With r2SCAN+rVV10, we obtain for a top Sc atom (originally bonded to 5 F) carrying 3 CF3COO (the surface has 3 F fewer) on fivefold site of ScF3(100) (1.62 nm² supercell) (remark: a state may be metastable; includes a rearrangement of the surface) a Sc Bader charge of 2.28 e, a Σq_Bader over the ligands of -2.25 e, an outward atomic displacement of Sc of 0.18 Å, a bond length from the Sc atom to its nearest bonded surface atom of 2.02 Å and a CN of Sc to the surface (remaining bonds, excluding ligands) of 4.
Calculations on Sc on Ti's site in tetragonal BaTiO3 [P4mm] with DFT (r2SCAN) (remark: the perfect host is probably unstable at 0 K) yield a scandium Bader net charge at a total defect charge of +1 of 2.08 e and a scandium Bader net charge at a total defect charge of -1 of 2.07 e.
Calculations on Sc_Bi in rhombohedral Bi2Te3 [R-3m, no. 166] with r2SCAN+rVV10 yield a scandium Bader net charge at a total defect charge of 0 of 1.70 e.